Calculated properties

At the MACE-MPA-0 (machine-learned potential) level, orthorhombic TaVNb₂W₂C₆ (#38) (remark: doubtful: the cell and its end members may not have kept one structure) shows an enthalpy of mixing ΔH_mix from the I4mm end members TaNbWC₃ and VNbWC₃ of -3.833 meV/atom.